{"compound": "A-type La2O3", "system": "Sb atom occupying a La lattice site, N↑ − N↓ equivalent to 0 μB at q = +2 and 1 μB at q = +1, higher-lying local minimum at q = +2", "method": "HISS + one-dimensional multiphonon theory with HSE06 coupling", "remark": "one charge is never the lowest (negative U); from an extrapolated curve; other routes probably dominate; such values missed their lab check badly, and real capture can be far faster", "direct non-radiative multiphonon capture cross-section for electrons at room temperature, defect initially in charge state +2 [cm²]": 9.9e-19}
{"compound": "decomposition of chemisorbed or physisorbed CH3NC(CH3)NCH to surface-bound CH2NC(CH3)NCH and H on Al/Ru-terminated RuAl(110)", "method": "harmonic transition-state theory on r2SCAN+rVV10//rev-vdW-DF2", "remark": "the same calculation in rev-vdW-DF2 missed its lab check on barriers; the slab's lower magnetic state isn't used", "log10 of the forward rate constant in s⁻¹ at 200 °C": 6.8, "log10 of the forward rate constant in s⁻¹ at 300 °C": 7.7, "log10 of the forward rate constant in s⁻¹ at 400 °C": 8.4, "log10 of the site-normalized backward rate constant in s⁻¹ at unit coverages, 300 °C": 6.0}
{"compound": "β-Si3N4", "space_group": "P63/m", "system": "Hf on Si's site next to Si on N's site, charge -2, spin 1/2, on the N site with 3 Si at a mean 1.74 Å, about C1 symmetry, nucleus: N with 3 Si at 1.74 to 1.75 Å, 2.79 Å from the atom with the most spin", "method": "r2SCAN on HSE06 geometries", "remark": "in a test radical the isotropic part was over 25% off the all-electron value", "¹⁴N Fermi contact hyperfine constant [MHz]": 12.5, "axial part b of the ¹⁴N hyperfine interaction (A∥ = a_iso + 2b) [MHz]": 2.21}
{"compound": "B1 N1", "space_group": "F-43m", "system": "B monovacancy neighboring H in an interstitial position, charge -1, C1 but nearly C3v symmetry, local vibrational mode: the 2nd highest of 2, a bend or wag of H across its bond to N", "method": "DFT (r2SCAN)", "remark": "may lie within the host's longitudinal optical band", "vibrational frequency in the harmonic approximation [cm-1]": 1357}